{"formula": "atomic I adsorbed on Ru/Si-terminated CsCl-type RuSi(110) precovered with 2.9 Me-amd per nm²", "case": "1.7 nm² cell, Me-amd: N,N'-dimethylacetamidinate", "xc": "rev-vdW-DF2", "remark": "the layer rearranges into a higher form than its reference, and a lower one may exist", "q_Bader(ads) [e]": -0.37, "change in work function due to adsorption [eV]": 0.08, "wavenumber of the stiffest harmonic adsorbate mode [cm^-1]": 93}
{"formula": "cyclo[CH(SiCl2)CHCHCHCH] adsorbed on Si-terminated ZrSi2(021) (axes c < a < b)", "xc": "rev-vdW-DF2", "q_Bader(ads) [e]": -1.19, "ΔWF on adsorption, 0.92 nm² per adsorbate [eV]": -0.60, "wavenumber of the stiffest harmonic adsorbate mode [cm^-1]": 3134}